First-principles data

According to r2SCAN+SOC, SnCuRhTi(1 1 0) surface [#216] (slab thickness = 8.8 Å) (remark: doubtful: it includes the strain energy of another functional's geometry) has a surface energy of 1.50 J/m2.
At the vdW-DF3-opt1 level, GaCoZr4(1 0 1) surface [#124] (slab thickness = 6.2 Å) (remark: doubtful: it includes the strain energy of another functional's geometry) shows a surface energy of 1.88 J/m2.
At the r2SCAN level, SnGa2Mn2(10-10) surface [#164] (slab thickness = 3.8 Å) shows a surface energy of 0.99 J/m2.
According to r2SCAN, Mg3Se2Te(0 1 0) surface [#9] (slab thickness = 19.4 Å) has a surface energy of 0.45 J/m2.
At the PBEsol level, the (110) surface of Ag2Cu3F8 [C2/m] (10.2 Å film) shows a surface energy of 0.19 J/m2.
According to BEEF-vdW, the (001) surface of wolframite-type NiMoO4 [P2/c] (9.7 Å film) (remark: not the ground state; doubtful: it includes the strain energy of another functional's geometry) has a surface energy of 0.84 J/m2.
At the vdW-DF2 level, GaAgMg2Ba(1 0 0) surface [#107] (slab thickness = 7.0 Å) (remark: doubtful: it includes the strain energy of another functional's geometry) shows a surface energy of 0.64 J/m2.
According to r2SCAN, the (10-11) surface plane of ThSi2 (thorium disilicide) [#191] (slab thickness = 10.7 Å) has a surface energy of 0.96 J/m2.
According to PBEsol, AlYC(1 1 0) surface [#63] (slab thickness = 16.2 Å) has a surface energy of 2.23 J/m2.
At the HSEsol level, GaB2P2Sb(11-20) surface [#156] (slab thickness = 7.2 Å) (remark: doubtful: it includes the strain energy of another functional's geometry) shows a surface energy of 0.97 J/m2.
According to r2SCAN, NiTaSi(10-10) surface [#189] (slab thickness = 5.3 Å) has a surface energy of 2.97 J/m2.
According to r2SCAN, ZnLi2SiS4(1 0 0) surface [#82] (slab thickness = 11.1 Å) has a surface energy of 0.62 J/m2.